Simulation summary

The reaction O-H* + Hf(NMe2)4 → O-Hf(NMe2)3* + HNMe2 (Hf(NMe2)4 = tetrakis(dimethylamido)hafnium) at a full inhibitor layer of butyltrihydroxysilane (bound by Si(nBu)(OH)3 + OH* → SiC4H11O3* + H2O; 4.2 per nm²), less one molecule per cell, on amorphous HfO2 with 6.7 OH per nm² (1.19 nm² cell, gas at 10 Pa) was studied in transition-state theory on ωB97M-V//r2SCAN+rVV10 (remark: not checked against measurements; one patch of a glass that a learned potential made; the inhibitors move aside, over an unknown barrier; the reference layer relaxed to a lower form; with estimated vibrations), where its log10[k(250 °C)/s⁻¹] for the adsorbed precursor state reacting equals -17.4.
Within transition-state theory on rev-vdW-DF2//r2SCAN+rVV10, the reaction [C4H9O3P]H* + Ru(EtCp)(dmpd) → [C4H9O3P]Ru(EtCp)* + Hdmpd (Ru(EtCp)(dmpd) = (2,4-dimethylpentadienyl)(ethylcyclopentadienyl)ruthenium) at a full inhibitor layer of butylphosphonic acid (bound by BuPO3H2 + OH* → PC4H10O3* + H2O; 0.7 per nm²) on methylated a-SiO₂ slab modeling SiOCH, bearing 2.8 Si-CH₃ groups and 1.4 OH groups per nm² (1.45 nm² cell, gas at 10 Pa) (remark: not checked against measurements; from a constrained structure, not a true saddle; one patch of a glass that a learned potential made; the slab may have a lower form; the top may be a constrained point on the way into the layer; with estimated vibrations) is found to have a log10[k(250 °C)/s⁻¹] for the adsorbed precursor state reacting of -1.2, a log10 of the reverse rate constant in s⁻¹ at 250 °C of 4.8 and a log10 of the reactive sticking probability at 250 °C of -13.8.
The reaction CoCp(CO)2 → Co(C5H5)(CO)* + CO* (CoCp(CO)2 = dicarbonyl(cyclopentadienyl)cobalt) at a full inhibitor layer of butanethiol (bound by BuSH → C4H9S* + ½ H2; 6.1 per nm²), less one molecule per cell, on bare Cu(111) (1.48 nm² cell, gas at 10 Pa) was studied in transition-state theory on optB88-vdW//r2SCAN+rVV10 (remark: not checked against measurements; the top may be a constrained point on the way into the layer; with estimated vibrations), where its log10[k(250 °C)/s⁻¹] for the adsorbed precursor state reacting equals -5.6.